DFT results

At the DFT-r2SCAN level, a cobalt-for-copper substitution (CoCu) in tetragonal InCu2Pd (No. 123) (on 1 of 16 sublattice sites) shows a unit-cell edge length a of 3.885 Å, a c of 3.860 Å, an average of the 12 shortest interatomic distances from the doping site of 2.739 Å and an atomic volume change ΔΩ/Ω0 of 0.002 %. At the DFT-PBEsol level, a cobalt-for-nickel substitution (CoNi) in tetragonal Ni2PdS4 (No. 141) (on 1 of 8 sublattice sites) shows a unit-cell edge length a of 6.732 Å, a c of 9.522 Å, an average of the 6 shortest interatomic distances from the doping site of 2.221 Å and an atomic volume change ΔΩ/Ω0 of -0.508 %.